Calculated properties

MoAlGe in P3₂12 / r2SCAN meta-GGA / CIELAB lightness L*: 73 / a* value: 1 / b* value: -1 / chroma (C*ab): 2
Zr₃Ru₄Ga in P4/mmm / r2SCAN meta-GGA / CIELAB lightness L*: 76 / a* value: 0.00 / b* value: -1 / chroma (C*ab): 1
BaAg₄Zn₂ in I4/mmm / r2SCAN meta-GGA / CIELAB lightness L*: 86 / a* value: -4 / b* value: 5 / chroma (C*ab): 6
SrRuGe₃ in P6₃/mmc / r2SCAN meta-GGA / CIELAB lightness L*: 77 / a* value: 2 / b* value: -4 / chroma (C*ab): 5